{"compound": "LaAg", "space_group": "Cmcm", "method": "r²SCAN", "L* value": 79, "colour parameter a*": 3, "b*": 10, "C*": 11}
{"compound": "D023 ZrAl₃", "method": "r²SCAN", "L* value": 81, "colour parameter a*": -1, "b*": 4, "C*": 4}
{"compound": "Mg6Zn6In", "space_group": "Immm", "method": "r²SCAN", "L* value": 95, "colour parameter a*": 0.00, "b*": 0.00, "C*": 0.00}
{"compound": "NiIrGe₂", "space_group": "Pmc2₁", "method": "r²SCAN", "L* value": 76, "colour parameter a*": 2, "b*": 2, "C*": 2}
{"compound": "YTaB4", "space_group": "P6/mmm", "method": "r²SCAN", "L* value": 77, "colour parameter a*": 1, "b*": 3, "C*": 3}
{"compound": "Zr₂NiAs₂", "space_group": "P6₃/mmc", "method": "r²SCAN", "L* value": 77, "colour parameter a*": 5, "b*": 7, "C*": 9}
{"compound": "Ca₃Pd₂Ag₂", "space_group": "Cmmm", "method": "r²SCAN", "L* value": 78, "colour parameter a*": 0.00, "b*": 9, "C*": 9}
{"compound": "ZrTa₄Nb₅", "space_group": "P4/mmm", "method": "r²SCAN", "L* value": 74, "colour parameter a*": 8, "b*": -1, "C*": 8}
{"compound": "NaPaSe2", "space_group": "R-3m", "method": "r²SCAN+rVV10", "L* value": 47, "colour parameter a*": 22, "b*": -5, "C*": 22}
{"compound": "CuInTiSe3", "space_group": "P21/m", "method": "r²SCAN", "L* value": 71, "colour parameter a*": 0.00, "b*": 4, "C*": 4}
{"compound": "Ca₂TiPt₄Si₃", "space_group": "P4̄m2", "method": "r²SCAN", "L* value": 74, "colour parameter a*": 0.00, "b*": 1, "C*": 1}
{"compound": "BiSb₃", "space_group": "R3̄m", "method": "r²SCAN+rVV10", "L* value": 88, "colour parameter a*": -2, "b*": -3, "C*": 4}